DFT results

Crystal	Space group	Theory	Result
Ba2IrBiO6	P-1, no. 2	rev-vdW-DF2	magnetic moment per atom 0.2 μB per atom
ZrS2I2	C2/m, no. 12	HSE06+D3	average layer-to-layer distance 7.186 Å